Calculated properties

SevenNet-0+D3(BJ) (machine-learned potential) gives the rock-salt RbF (001) surface in Fm-3m (slab thickness = 23.0 Å) a γ_surf of 0.28 J/m².

GGA-PBE gives the RhVHf2 (110) surface in P4/mmm (slab thickness = 9.1 Å) (remark: doubtful: it includes the strain energy of another functional's geometry) a γ_surf of 1.88 J/m².